Simulation summary

We ran hybrid DFT (HSE06) on substitutional Mo in c-Si (charge -1, spin 1/2, about D2d symmetry, nucleus: Si with 4 Si at 2.36 Å, 6.67 Å from the atom with the most spin, mean of 8 alike) (remark: the isotropic part lacks core polarization) and found that its ²⁹Si Fermi contact term is 1.54 MHz and its axial spin-dipolar term b of the ²⁹Si A-tensor (A∥ = a_iso + 2b) is 0.04 MHz.